Computed values

The reaction O-H* + O-Mg(C5H5)* → (O)2Mg* + CpH (later ligand exchange; following O-H* + MgCp2 → O-Mg(C5H5)* + CpH; the grafted Mg is bonded to one O and one OH of the surface) on amorphous SiO2 with 4.1 OH per nm² (1.45 nm² cell) was studied in ωB97M-V//r2SCAN+rVV10 (remark: not checked against measurements; one patch of a glass that a learned potential made), where its net reaction energy to the desorbed, separated products equals 1.49 eV, its best-site reaction energy, products separated equals 1.38 eV, its E_rxn, adsorbed final state, no desorption equals 0.09 eV and its E_des (product) equals 1.40 eV.

Within PBE0-D3(BJ)/SMD//B3LYP-D4, the neutral hydrolysis of the Si–O bond of the borosilicate glass model cluster Si(OH)3–OB(OH)2 in water (associative pathway in pure water, 3 extra explicit H2O) (remark: this method missed its lab check) is found to have a Gibbs free energy of activation ΔG‡ at 25 °C for the greatest climb from the reactants or any previously reached minimum of 72.1 kJ mol⁻¹ and a log10 of the per-bond transition state theory rate in s⁻¹ at 25 °C in pure H2O of 0.2.